Calculated properties

Within HSE06 on r²SCAN geometries, a Ga atom (bonded to 4 O at 1.82 to 1.84 Å) in low-density amorphous InGaZnO4 (4.75 g/cm³) (defect-free quenched configuration #3) (remark: such values missed their lab check; a learned potential made the glass) is found to have a quadrupole coupling C_Q of ⁷¹Ga of -10.1 MHz.

A Ga atom (bonded to 6 O; to 5 O without the defect; 3.89 Å from the defect) at an O vacancy holding one H (charge -1; as H on metal; the missing O was bonded to 3 Ga; nearest metals Ga at 1.7 Å, Ga at 1.9 Å, Ga at 2.3 Å, Ga at 3.4 Å and Ga at 3.6 Å) in am-Ga2O3 was studied in DFT-r2SCAN (remark: such values missed their lab check; a learned potential made the glass; metals trap two of the electrons, and in HSE06 such forms are almost never as stable as charge +1), where its quadrupole coupling C_Q of ⁷¹Ga equals 6.2 MHz and its field-gradient asymmetry η equals 0.76.

Within DFT-r2SCAN, a Ga atom (bonded to 5 O; to 4 O without the defect; 2.51 Å from the defect) at interstitial H (charge -1; as a hydroxyl; nearest metals Ga at 2.5 Å, In at 2.7 Å, Ga at 2.8 Å, In at 3.0 Å and Zn at 3.1 Å) in amorphous 1:1:2 indium-gallium-zinc oxide (remark: such values missed their lab check; a learned potential made the glass; the structure isn't a minimum in HSE06; metals trap two of the electrons, and in HSE06 such forms are almost never as stable as charge +1; includes a lasting rearrangement of the glass) is found to have a quadrupole coupling C_Q of ⁷¹Ga of -25.6 MHz and a field-gradient asymmetry η of 0.15.

A Ga atom (bonded to 4 O at 1.79 to 1.86 Å) in amorphous 10:1:1 indium-gallium-zinc oxide (defect-free quenched configuration #1) was studied in DFT-r2SCAN (remark: such values missed their lab check; a learned potential made the glass), where its quadrupole coupling C_Q of ⁷¹Ga equals -18.5 MHz and its field-gradient asymmetry η equals 0.52.

Within LAK on r²SCAN geometries, a Ga atom (bonded to 5 O at 1.86 to 2.14 Å) in amorphous 4:2:3 indium-gallium-zinc oxide (defect-free quenched configuration #2) (remark: such values missed their lab check; a learned potential made the glass) is found to have a quadrupole coupling C_Q of ⁷¹Ga of 29.5 MHz.

A Ga atom (neighbours O at 1.81, 1.82 and 1.87 Å; H at 1.65 Å; nearest metal Ga at 2.81 Å; 1.65 Å from the defect) at an O vacancy holding one H (charge +1; as H on metal; the missing O was bonded to 3 Ga; nearest metals Ga at 1.7 Å, Ga at 2.0 Å, Ga at 2.2 Å, Ga at 3.5 Å and Ga at 3.5 Å) in amorphous 1:3:2 indium-gallium-zinc oxide was studied in DFT-r2SCAN (remark: such values missed their lab check; a learned potential made the glass), where its quadrupole coupling C_Q of ⁷¹Ga equals 20.2 MHz and its field-gradient asymmetry η equals 0.42.

A Ga atom (bonded to 4 O; 3.90 Å from the defect) at interstitial H (charge +1; as a hydroxyl; nearest metals Zn at 2.5 Å, Zn at 2.5 Å, Zn at 2.5 Å, Zn at 2.9 Å and Ga at 2.9 Å) in amorphous Ga-Zn oxide (Ga:Zn = 1:2) was studied in DFT-r2SCAN (remark: such values missed their lab check; a learned potential made the glass; the sign means little, as η is near 1), where its quadrupole coupling C_Q of ⁷¹Ga equals 15.9 MHz and its field-gradient asymmetry η equals 1.

Within DFT-r2SCAN, a Ga atom (bonded to 4 O; 2.35 Å from the defect) at interstitial H (charge -1; as a hydroxyl; nearest metals Ga at 2.4 Å, Ga at 2.5 Å, In at 2.7 Å, In at 2.7 Å and Ga at 2.7 Å) in amorphous In-Ga oxide (In:Ga = 1:1) (remark: such values missed their lab check; a learned potential made the glass; metals trap two of the electrons, and in HSE06 such forms are almost never as stable as charge +1; includes a lasting rearrangement of the glass) is found to have a quadrupole coupling C_Q of ⁷¹Ga of 26.4 MHz and a field-gradient asymmetry η of 0.79.